At the DFT-r2SCAN level, CaPt2O6 (calcium platinum oxide) (P-31m) shows a density of states at the Fermi level of 0.63 per eV per atom.
At the r2SCAN+rVV10 level, Sb3Se2 (R-3m) shows a mean Bader effective charge QB of Sb of 0.44 e and a mean Bader effective charge QB of Se of -0.66 e.